First-principles data

[RPBE//rev-vdW-DF2] SiF₂* → SiF* + F* on Mo(110) precovered with 14.3 Si/nm², simulation cell of 1.12 nm² in the surface plane (remark: the saddle has no imaginary mode on a rigid slab): activation barrier from the adsorbed reactant = 0.87 eV, reverse activation barrier from the separately adsorbed products = 0.76 eV, energy of the transition state relative to the gas-phase reactant = -0.34 eV, energy of the transition state less that on the clean surface, both relative to the gas = 1.28 eV
[optB88-vdW//rev-vdW-DF2] elementary step CH₃CH₂CH₂CH₂* → CH₃CH₂CH₂CH* + H* at the Ni/Si-terminated (111) surface of NiSi (remark: the same calculation in rev-vdW-DF2 missed its lab check; the barrier may be too low, as DFT didn't follow the whole path): activation barrier from the adsorbed reactant = 1.45 eV
[optB88-vdW//rev-vdW-DF2] the reaction Al(Me-amd)I* → AlI* + Me-amd* on Al/Rh-terminated RhAl(110), Me-amd: N,N'-dimethylacetamidinate (remark: the same calculation in rev-vdW-DF2 missed its lab check; a pose with a barely broken bond is lower; DFT didn't follow the whole path): activation barrier from the adsorbed reactant = 0.60 eV
[optB88-vdW//rev-vdW-DF2] reaction Rh(acac)(cod)* → Rh(CH3C(O)CHC(CH2)O)(cod)* + H* on Rh(111) precovered with 5.7 NH per nm², 1.57 nm² cell, acac: acetylacetonate, cod: 1,5-cyclooctadiene (remark: the same calculation in rev-vdW-DF2 missed its lab check on clean surfaces' barriers): activation barrier from the adsorbed reactant = 1.63 eV
[RPBE//rev-vdW-DF2] F atom transfer from adsorbed SiFN(CH₃)₂ to the Si-terminated NbSi₂(101̄2) surface, leaving SiN(CH₃)₂*: activation barrier from the adsorbed reactant = 0.80 eV
[rev-vdW-DF2] Mo(HCl)NCl₂* dissociation to MoNCl₂* + HCl* on β-Mo₂N(001) (Mo/N termination) (remark: this method missed its lab check; a bond is so stretched that an adsorbate may be little more than its pieces): activation barrier from the adsorbed reactant = 0.10 eV
[r2SCAN+rVV10//rev-vdW-DF2] H atom transfer from adsorbed AlH(CH₃)₂F to the Al-terminated Al₃Ti(110) surface, leaving Al(CH₃)₂F* (remark: the same calculation in rev-vdW-DF2 missed its lab check; the top lies below the separated reactants or products): activation barrier from the adsorbed reactant = -0.04 eV
[RPBE//rev-vdW-DF2] reaction NiCp(NO)* → Ni(cyclo[CCHCHCHCH])(NO)* + H* on Ni-terminated δ-Ni2Si(100) (axes b < a < c): activation barrier from the adsorbed reactant = 1.22 eV, energy of the transition state relative to the gas-phase reactant = -0.12 eV
[rev-vdW-DF2] SiF₃N(CH₃)₂* dissociation to N(CH₃)₂* and SiF₃* on the silicon-terminated (021) surface of C49-phase TiSi₂ (a < c < b setting) (remark: this method missed its lab check; DFT didn't follow the whole path): activation barrier from the adsorbed reactant = 0.68 eV, energy of the transition state relative to the gas-phase reactant = 0.15 eV
[rev-vdW-DF2] I atom transfer from adsorbed SiBr₃I to the Si-terminated TaSi₂(101̄2) surface, leaving SiBr₃* (remark: this method missed its lab check): activation barrier from the adsorbed reactant = 0.17 eV, energy of the transition state relative to the gas-phase reactant = -0.41 eV
[rev-vdW-DF2] surface reaction C₂H₆_ads → C₂H₅_ads + H_ads on single-crystal Ru(0001) (remark: this method missed its lab check): activation barrier from the adsorbed reactant = 0.60 eV, energy of the transition state relative to the gas-phase reactant = 0.33 eV
[RPBE//rev-vdW-DF2] the reaction Ru(C2H5)F4* → RuF4* + C2H5* on Al-terminated RuAl(100) (remark: only an estimate, as no saddle converged): activation barrier from the adsorbed reactant = 1.75 eV